Calculated properties

Within HSE03, a sheet of CrSBr (Pmmn) (2 layers) is found to have a maximum local spin moment of 3.097 μB.